A neutral Ge vacancy defect (next to 4 Ge) in SnGe₂ in P3m1, #156 (24 atoms/cell) was studied in PBEsol, where its DOS within ~0.4 eV of EF equals 0.240 states/eV per atom.

Within PBEsol, the (110) surface of rutile GeO2 in P42/mnm (6.3 Å film) is found to have a surface energy σ of 0.89 J m⁻².

Within HSE06@PBE, the (100) surface of GaAl4As5 in Imm2 (8.0 Å film) is found to have a theoretical direct band gap of 1.779 eV.

NaBi₃(0001) surface in P6₃/mmc, #194 (thickness t = 8.4 Å) was studied in PET-MAD-S 1.6 (machine-learned potential), where its surface energy σ equals 0.24 J m⁻².

Within PBEsol, a neutral H interstitial in NiO (nickel monoxide) in R3̄m, #166 (28 atoms/cell) is found to have a displacement d_max of the most displaced host atom of 0.285 angstrom.

A sheet of Janus SnSSe in P3m1 (3 layers) was studied in r2SCAN+D3(BJ) (remark: doubtful), where its electron affinity χ equals 5.03 eV.

A nanosheet of ordered HfS₀.₇₅Te₀.₂₅Se was studied in LDA (remark: doubtful: it includes the strain energy of another functional's geometry), where its mixing enthalpy ΔH_mix with respect to Hf₄S₃Se₅ and Hf₄S₃Te₅ in the same 2D structure equals 1.572 meV/atom.

Within PBEsol, the (11-20) surface of SnGeSeTe in R3m (8.4 Å film) is found to have a theoretical direct band gap of 0.705 eV.

A neutral As vacancy defect in Ga₃P₂As in I4̄m2, #119 (30 atoms/cell) was studied in LDA, where its mean outward relaxation of the nearest neighbours around the defect equals -0.366 angstrom and its displacement d_max of the most displaced host atom equals 0.434 angstrom.

A neutral Te-on-Ge antisite (next to 6 Te) in SnGe₂SeTe₂ in P3m1, #156 (24-site supercell, all Δμ = 0 relative to the elemental phases) was studied in LDA, where its energy of formation equals 1.34 eV.

Within r2SCAN+D3(BJ), a neutral F vacancy in cubic SrF2 in Fm-3m (24-atom cell, F-rich) (remark: doubtful: it includes the strain energy of another functional's geometry) is found to have an energy of formation of 6.99 eV.

Measurements on undoped CaF2 (Fm-3m) find a band gap of 12.0 eV (298 K). Within r2SCAN0+D4, O substituting for F in CaF2 in Fm-3m (1 in 32) is found to have a theoretical largest gap near EF of 7.369 eV, a theoretical energy separation between the highest filled and lowest empty states of 0.000 eV, a net spin magnetic moment per cell of 1 Bohr magnetons and a maximum local spin moment of 0.911 Bohr magnetons.

ordered Hf₀.₅Zr₀.₅Ge₀.₅Si₀.₅O₄ in Pm, #6 was studied in PBEsol, where its E_f equals -2.80 eV/atom.

Within PBEsol, C substituting for N in a sheet of BN (25% C) is found to have an electron affinity χ of 5.39 eV.

Experimentally, CsCl (Pm-3m) has an electronic permittivity of 2.62 (square of refractive index) and a refractive index of 1.64 (cubic, single crystal, at 589 nm, 298 K). CsCl (caesium chloride) in Pm3̄m, #221 was studied in LDA, where its orientationally averaged electronic relative permittivity εr,∞ equals 3.155, its n∞ (orientational average) equals 1.776 and its birefringence n∥ − n⊥ relative to the optic axis equals 0.000.

LiC(010) surface in Immm, #71 (thickness t = 12.0 Å) was studied in HSE06, where its electron affinity χ equals 3.15 eV.